amorphous ZrO2 on amorphous Al2O3, Zr atom (bonded to 7 O at 2.04 to 2.31 Å; 2.9 Å from the defect's centre; 3.1 Å into the amorphous ZrO2 from the interface) at an O vacancy (charge +1; spin moment 1 μB; 1.7 Å into the amorphous ZrO2 from the interface) in a stack by r2SCAN ΔSCF on HSE06 geometries (remark: atoms' shifts narrowly missed their lab check; one small model of the interface; the mean of any spin-split line; includes a wider rearrangement of the stack; the carrier is trapped on other atoms nearby; includes a move of the unpaired electrons, which photoemission may not show) → Zr 3d BE shift vs. the same atom without the defect -0.58 eV
OH-terminated a-WO<sub>3</sub> (4.1 OH/nm²) as a model for tungsten native oxide, reaction O-H* + HfCl4 → O-HfCl3* + HCl at a full inhibitor layer of acetic acid (bound by AcOH + OH* → C2H3O2* + H2O; 3.4 per nm²), less one molecule per cell,, at a gas pressure of 10 Pa, in a 1.46 nm² simulation cell by transition-state theory on rev-vdW-DF2//r2SCAN+rVV10 (remark: not checked against measurements; a structure isn't fully relaxed; one patch of a glass that a learned potential made; with estimated vibrations) → Arrhenius E<sub>a</sub> of the reaction from the adsorbed state at 250 °C 0.89 eV, log10[k(250 °C)/s⁻¹] for the adsorbed precursor state reacting 4.5
tetragonal (P4mm) PbTiO<sub>3</sub>(001) sandwiched between short-circuited Pt(001) electrodes, 17 cation planes thick, ending in PbO, fcc Pt strained to fit the film, single domain, with Ba in place of all the outermost cations at its top interface, polarized toward the top interface by LDA on r2SCAN+rVV10 geometries (remark: not checked against measurements; carriers spilled into the film in r2SCAN+rVV10, so barriers and fields reflect a pinned band edge, not the interface) → out-of-plane electric field in the film (negative when opposite to the polarization) -3.5 MV/cm
Zr substituting for Ni at the Σ9 (221)[1-10] symmetric tilt grain boundary in CsCl-type NiAl, substituting for Ni 2.7 Å from the boundary plane, one solute atom per 0.74 nm² by r2SCAN (remark: not checked against measurements; a lower, rearranged form isn't counted) → ΔE<sub>seg</sub> from a substitutional site in bulk NiAl (negative = attractive) -0.59 eV
Cu<sub>2</sub>As (P4/nmm, tetragonal), r²SCAN geometry by LAK → G/A (ballistic) across (001) 0.590 ×10¹⁵ S/m², G/A (ballistic) across (100) 0.769 ×10¹⁵ S/m², G/A (ballistic) across (110) 0.765 ×10¹⁵ S/m², G/A (ballistic) across (101) 0.714 ×10¹⁵ S/m², G/A (ballistic) across (111) 0.737 ×10¹⁵ S/m²
Gd,Ti-codoped polar orthorhombic (Pca2_1) ZrO<sub>2</sub> with Gd on 6.25% and Ti on 3.12% of the cation sites and compensating vacancies on 1.56% of the O sites, at zero stress, one Zr<sub>29</sub>Gd<sub>2</sub>TiO<sub>63</sub> SQS realization, spatially uniform switching, roles of polar and spacer layers exchanged by r2SCAN (remark: the same calculation in r2SCAN+rVV10 missed its lab check; real films switch at far lower fields) → intrinsic coercive field from the maximum slope of the switching path, forward 6.5 MV/cm, intrinsic switching field from the maximum slope of the energy path, backward 5.3 MV/cm
clean Mo(110), tricarbonyl(trimethylenemethane)ruthenium adsorbed on a full inhibitor layer of ethanol (bound by EtOH → C2H5O* + ½ H2; 5.9 per nm²), at a gas pressure of 10 Pa, in a 1.54 nm² simulation cell by transition-state theory on r2SCAN+rVV10 (remark: not checked against measurements; it binds more strongly between the inhibitors; with estimated vibrations) → log10(θ) at adsorption-desorption equilibrium for the intact molecule, 250 °C, reactions ignored -9.8
reaction Al(C2H5)2(Cp)* → Al(C2H5)(Cp)* + C2H5* on Al/Ir-terminated IrAl(110) by optB88-vdW//rev-vdW-DF2 (remark: the same calculation in rev-vdW-DF2 missed its lab check) → intrinsic activation energy of the surface step, from the adsorbed reactant 0.55 eV, E<sub>TS</sub> relative to the gas-phase reactant -2.45 eV
the gas-phase dissociative ionization e⁻ + IrF(CO)2 → Ir(CO)2⁺ + F + 2 e⁻ by r2SCAN-D4//ωB97X-D3(BJ) (remark: not checked against measurements; a ground state's spin is unsure) → thermodynamic energy threshold E<sub>thr</sub> at 0 K 13.50 eV
iPr-dad adsorbed on Al/Co-terminated CoAl(110), iPr-dad: 1,4-diisopropyl-1,4-diazabutadiene by rev-vdW-DF2 (remark: this method missed its lab check) → E<sub>ads</sub> (negative if bound) -3.23 eV, formation energy (gas-phase references: CH<sub>4</sub>, NH<sub>3</sub>, H<sub>2</sub>) 5.06 eV
gas-phase protolysis CuCl + (CH3)3CNH2 → Cu((CH3)3CNH) + HCl by collision-limit rate theory on PBE0-D3(BJ)//ωB97X-D3(BJ) (remark: the same calculation in ωB97M-V missed its lab check on rates; no saddle was found, and the real rate may be far lower; the pair may be trapped as a complex) → log10 of an upper bound on the high-pressure-limit rate coefficient in cm³ molecule⁻¹ s⁻¹ at 100 °C -28.6, log10 of an upper bound on the high-pressure-limit rate coefficient in cm³ molecule⁻¹ s⁻¹ at 200 °C -24.5, log10 of an upper bound on the high-pressure-limit rate coefficient in cm³ molecule⁻¹ s⁻¹ at 300 °C -21.9, log10 of an upper bound on the high-pressure-limit rate coefficient in cm³ molecule⁻¹ s⁻¹ at 400 °C -20.0
the aqueous cleavage of the Mo-O bond of MoO2(OH)-OMoO2OH (a cluster model of MoO3) by Cl⁻, 3 further explicit waters, etchant at 1 mol/L, a path on which the metal first binds the new group by PBE0-D3(BJ)/SMD//B3LYP-D4 (remark: this method missed its lab check; the change with temperature is unreliable; the metal has fewer neighbors than in many solids, so may react far more easily than its film; the metal may hold too few waters; ωB97M-V's barriers on metals are below measured ones; forms with a further bridge, which can be much lower, were left out) → log10 k (Eyring, per bond, k in s⁻¹, 80 °C, 1 M etchant) 7.0